DFT results

[DFT-r2SCAN] GaAgS2 [P-4m2], on the lattice of AgGaSe2: stiffness matrix element C33 = 54.47 GPa, stiffness matrix element C44 = 24.03 GPa, Poisson's ratio (Voigt–Reuss–Hill average) = 0.221, vL (polycrystal) = 3.892 km/s, transverse elastic wave velocity in the polycrystal = 2.329 km/s, θD from elastic constants = 263.1 K; vs expt.: unstrained GaAgS2 (I-42d): Poisson's ratio 0.37, Debye temperature 255 K (T → 0 K)
[DFT-HSE06] Ga2Co2Ca [I4/mmm]: stiffness matrix element C33 = 111.5 GPa, stiffness matrix element C44 = 32.43 GPa, Poisson's ratio (Voigt–Reuss–Hill average) = 0.253, vL (polycrystal) = 4.962 km/s, transverse elastic wave velocity in the polycrystal = 2.852 km/s, θD from elastic constants = 370.0 K